| crystal | space group | case | observed | functional | work function φ [eV] |
|---|---|---|---|---|---|
| PtNi2Si4 (10-17) | R-3m | nonmagnetic calculation | - | DFT (r2SCAN) | 4.81 |
| Hf6CN2 (10-10) | P-31m | - | - | DFT (PBEsol) | 3.23 |
| Heusler Ni2NbGa | Fm-3m | (111) surface, no spin | - | r2SCAN+rVV10 | 4.90 |
| Rh3Si4 (211) | Pnma | - | - | DFT (r2SCAN) | 4.75 |
| Y3TlN | Pm-3m | (110) surface | - | DFT (r2SCAN) | 2.76 |
| Cu4SrAs2 (10-14) | R-3m | - | - | DFT (r2SCAN) | 3.75 |
| Zr2CoNi | Fm-3m | (210) surface | - | DFT (r2SCAN) | 3.67 |
| GaZnZr6 (221) | Pm-3 | - | - | DFT (r2SCAN) | 3.62 |
| V5Si3 | I4/mcm | (101) surface | - | DFT (r2SCAN) | 4.21 |
| HgPd5Sb (101) | P4/mmm | - | - | DFT (r2SCAN) | 4.59 |
| In3Rh4Sc (100) | I4/mmm | - | - | DFT (LDA) | 4.83 |
| Pt3Ge (10-1) | C2/m | - | - | DFT (r2SCAN) | 5.10 |
| C40 NbSi2 (11-22) | - | - | NbSi2 (P6222): work function 4.2 eV | DFT (LDA) | 4.68 |
| Ni5GaAl2 | I4/mmm | (101) surface, no spin | - | DFT (r2SCAN) | 4.57 |
| Al3NiZr2 (11-20) | R-3m | - | - | r2SCAN+rVV10 | 4.23 |
| CsCl-type BiTh (221) | - | - | - | r2SCAN+rVV10 | 3.56 |